{"compound": "Ti3Ir", "space_group": "Immm", "system": "(010) surface, 4.4 Å film", "method": "DFT (r2SCAN)", "density of electronic states g(E) within roughly 0.2 eV on either side of the Fermi level [states/eV per atom]": 1.656}
{"compound": "Pd5Ni2", "space_group": "I4/mmm", "system": "(100) surface, 4.0 Å film", "method": "r2SCAN+SOC", "net magnetic moment μ [μB per atom]": 0.5}
{"compound": "Hf3Zr3CoSb2", "space_group": "P-62m", "method": "hybrid DFT (HSE06)", "c33 [GPa]": 214.6, "c44 [GPa]": 99.00, "ν (Hill average)": 0.239}
{"compound": "KScSe2", "space_group": "P-3m1", "method": "WC", "remark": "doubtful: it includes the strain energy of another functional's geometry", "formation energy per atom [eV/atom]": -1.6}
{"compound": "MgCu3Zn2", "system": "(10-10) film, about 11 Å thick", "method": "DFT (r2SCAN)", "calculated bandgap [eV]": 0.0}
{"compound": "Ti3Ta4NbC4", "space_group": "P3m1", "system": "hafnium at the niobium position, 1 of 4 replaced", "method": "r2SCAN+SOC", "density of electronic states g(E) within roughly 0.4 eV on either side of the Fermi level [states/eV per atom]": 0.617}
{"compound": "Fe7Co2", "space_group": "P-3m1", "system": "aluminum at the iron position (next to 4 Co and 4 Fe), 1 of 28 replaced", "method": "optPBE-vdW", "density of electronic states g(E) within roughly 0.4 eV on either side of the Fermi level [states/eV per atom]": 0.727, "spin polarisation of the electronic states near the Fermi level [%]": -2.13, "net spin magnetization integrated over the cell [μ_B]": 79.06, "largest local spin magnetic moment μ_spin [μ_B]": 2.576}
{"compound": "LiNbWO6", "space_group": "P-421m", "system": "(100) surface, 9.4 Å film", "method": "MACE-MPA-0 (machine-learned potential)", "γ_surf [J/m²]": 0.6}
{"compound": "InGaSSe", "space_group": "Pmn21", "method": "DFT (r2SCAN)", "remark": "doubtful: it relaxed to a cell whose proportions differ from the given one's by over 8%", "incompressibility [GPa]": 23}
{"compound": "Mg2RuIn", "space_group": "P63/mmc", "system": "(0001) face, thickness t = 8.3 Å", "method": "rev-vdW-DF2", "work function [eV]": 3.5}
{"compound": "Zr2Nb2C3", "space_group": "C2/m", "system": "(001) face, thickness t = 16.0 Å", "method": "MS-PBEl", "density of electronic states g(E) within roughly 0.2 eV on either side of the Fermi level [states/eV per atom]": 0.496}
{"compound": "In3Ga4P7", "space_group": "R3m", "system": "neutral P-on-Ga antisite (site 1 of 4), 42-atom cell, from the pure elements", "method": "MS0", "remark": "doubtful: it includes the strain energy of another functional's geometry", "E_form [eV]": 3.2}
{"compound": "LaIr2Ge2", "space_group": "P4/nmm", "method": "DFT (r2SCAN)", "density of electronic states g(E) within roughly 0.2 eV on either side of the Fermi level [states/eV per atom]": 0.533}
{"compound": "MgHf4Se8", "space_group": "R-3m", "method": "WC", "density of electronic states g(E) within roughly 0.4 eV on either side of the Fermi level [states/eV per atom]": 0.342}
{"compound": "SnSiO4", "space_group": "P63mc", "method": "hybrid DFT (HSE06)", "remark": "doubtful", "orientationally averaged effective hole mass (harmonic average) [m_e]": 2.756}
{"compound": "Gd2B3C2", "space_group": "Cmmm", "method": "hybrid DFT (HSE06)", "density of electronic states g(E) within roughly 0.2 eV on either side of the Fermi level [states/eV per atom]": 0.211, "spin polarisation of the electronic states near the Fermi level [%]": 11.06, "largest local spin magnetic moment μ_spin [μ_B]": 7.057}
{"compound": "MgAs2", "system": "(001) film, about 8 Å thick, with Bi for the outermost As", "method": "optB88-vdW", "ionisation energy [eV]": 4.3}
{"compound": "La2Ag2SiSn", "space_group": "P3m1", "method": "DFT (PBEsol)", "incompressibility [GPa]": 75}
{"compound": "HfTaS2Te2", "space_group": "P3m1", "system": "neutral Ta interstitial, 24-atom cell, from the pure elements", "method": "r2SCAN+rVV10", "remark": "doubtful: it includes the strain energy of another functional's geometry", "E_form [eV]": 0.5}
{"compound": "Ge4Si3", "space_group": "Cm", "system": "neutral interstitial lithium, 42-atom host supercell", "method": "DFT (r2SCAN)", "maximum change in position of a host atom [Å]": 0.093}
{"compound": "Sr2AuN", "space_group": "R-3m", "method": "rev-vdW-DF2", "remark": "doubtful", "orientationally averaged effective hole mass (harmonic average) [m_e]": 1.355}
{"compound": "NbRu2Al", "space_group": "Fm-3m", "system": "Mn substituting for Nb, 1 in 8", "method": "SevenNet-l3i5 (machine-learned potential)", "substitution energy [eV]": 1.4}
{"compound": "FePt3", "space_group": "P63/mmc", "system": "(10-11) surface, 9.7 Å film", "method": "DFT (PBEsol)", "work function [eV]": 5.0}
{"compound": "Ni3Pt3Al2", "space_group": "Fmmm", "method": "EAM (force field)", "remark": "doubtful: it relaxed to a cell whose proportions differ from the given one's by over 8%", "elastic Debye temperature θD [K]": 280.9}
{"compound": "Hf3Te2", "space_group": "I4/mmm", "system": "bismuth at the hafnium position (13-fold site), 1 of 15 replaced", "method": "r2SCAN+D3(BJ)", "length of lattice vector a [Å]": 3.729, "c [Å]": 18.21, "average distance from the impurity site to the 13 nearest atoms [Å]": 3.356, "relative change in volume per atom [%]": 2.785}
{"compound": "BaSr3Ir2O9", "space_group": "P-3m1", "method": "MACE-MPA-0 (machine-learned potential)", "V/N [A^3/atom]": 16}
{"compound": "BaAg2BSe4", "space_group": "I-42m", "system": "neutral boron monovacancy, 32-atom host supercell", "method": "DFT (r2SCAN)", "density of electronic states g(E) within roughly 0.4 eV on either side of the Fermi level [states/eV per atom]": 0.421}
{"compound": "Ga5NPAs3", "space_group": "Cm", "system": "(010) face, thickness t = 7.6 Å", "method": "DFT (PBEsol)", "ionisation energy [eV]": 5.2}
{"compound": "HfTi2SiO8", "space_group": "Imm2", "system": "(100) surface, 9.6 Å film", "method": "N12-SX", "EA [eV]": 5.6}
{"compound": "In2Te3", "space_group": "Cm", "system": "arsenic at the tellurium position (3-fold site), 1 of 21 replaced", "method": "hybrid DFT (HSE06)", "calculated maximum gap around the Fermi energy [eV]": 0.833, "calculated energy gap between occupied and unoccupied states [eV]": 0.000, "measured": "undoped In2Te3 (F-43m): band gap 1.04 eV (298 K, indirect)"}
{"compound": "rutile VO2", "space_group": "P42/mnm", "system": "F substituting for O, 1 in 16", "method": "DFT (PBEsol)", "substitution energy [eV]": -0.9}
{"compound": "Co3PdNi2", "space_group": "P4/mmm", "system": "(110) face, thickness t = 5.3 Å", "method": "hybrid DFT (HSE06)", "remark": "doubtful: the cells may be in different spin or electronic states, so their differences needn't come from the stated change", "net magnetic moment μ [μB per atom]": 1.4}